First-principles data

| Formula | Symmetry | Case | Theory | Remark | Result |
|---|---|---|---|---|---|
| gas-phase dissociative ionization e⁻ + SiMeI3 → SiMeI2⁺ + I + 2 e⁻ | - | - | ωB97M-V//ωB97X-D3(BJ) | not checked against measurements | Eth (thermochemical, 0 K) 9.94 eV |
| ZrHfO₄ | Pc | Oᵢ center, 0 charge state, polar o-phase, Hf and Zr ordered on alternate (001) planes, O site with O–Zr = 2.04–2.16 Å (×2) and O–Hf = 2.13 Å (×1) | DFT (r2SCAN) | such values missed their lab check | ΔEB(O 1s) w.r.t. perfect bulk (initial-state approx., 1 atom, 4.9 Å from defect center) 0.18 eV |